First-principles data

am-InGaZnO4, O atom (bonded to 3 In and 1 Ga; 3.23 Å from the defect) at an O vacancy holding one H (charge -1; as H on metal; the missing O was bonded to 1 In, 1 Ga and 1 Zn; nearest metals In at 1.9 Å, Ga at 2.1 Å, Zn at 2.1 Å, Ga at 2.8 Å and Ga at 3.2 Å) by r²SCAN (remark: not checked against measurements; a learned potential made the glass; it may ionize in a larger cell; metals trap two of the electrons, and in HSE06 such forms are almost never as stable as charge +1; without the cell's charged background, about 0.2 eV higher per unit of positive charge; with the core hole its sign may differ) → initial-state O 1s core-level binding energy shift relative to the O average in the defect-free film 0.58 eV, O 1s binding energy shift in the initial-state approximation, relative to the same atom without the defect 0.33 eV